Simulation summary

According to LDA on r²SCAN+rVV10 geometries, an unsupported 6-cation-layer ZrO2 (001) slab cleaved from the tetragonal P42/nmc phase (each surface loses 2 O per 26 Å² cell and gains 2 F per O lost, hkl referred to a 3.6 × 3.6 × 5.2 Å cell) (remark: not checked against measurements; it may have no barrier to the lower form; only metastable) has a surface energy (mean of both faces, relative to the crystal and free HF and H2O at 0 K) of -1.02 J/m2, an energy relative to the bulk monoclinic (P21/c) phase and free HF and H2O at 0 K of -219.5 meV per cation, an energy change from the bare film (per O replaced by 2 F, taking up HF and giving off H2O, negative if favorable) of -2.165 eV and a magnitude of the difference between its faces' vacuum levels of 0.03 eV.